Calculated properties

compound & system & functional & remark & charge state with minimum formation energy at the Al$_{0.25}$Ga$_{0.75}$N VBM [e] & q (E$_{F}$ at Al$_{0.25}$Ga$_{0.75}$N CBM) [e] \\
\hline
interstitial H near the interface of SiO2 on the polar faces of Al0.25Ga0.75N & 0.0 Å into the amorphous SiO2 from interface 2, the N face, (000-1), of Al0.25Ga0.75N against SiO2, bonded to 1 O at charge +1, bonded to 1 N at charge -1 & HSE06 & one site in one model; shallow levels aren't counted; the H stays a proton, with its electrons on the stack's own atoms; its depth differs with its charge & 1 & -1 \\
an N vacancy with added 2 F near the interface of Si3N4 on the polar faces of Al0.25Ga0.75N & 1.4 Å into the Al0.25Ga0.75N from interface 1, the metal face, (0001), of Al0.25Ga0.75N against Si3N4 & HISS & one site in one model; shallow levels aren't counted & 1 & -1 \\